{"formula": "La3Pd3Cu2", "sg": "Cmcm", "xc": "DFT-r2SCAN", "reflectance dip wavelength [nm]": 530, "reflectance at the dip minimum [%]": 45}
{"formula": "Y6C2PTe3", "sg": "C2/m", "xc": "DFT-r2SCAN", "volume [Å3/atom]": 24}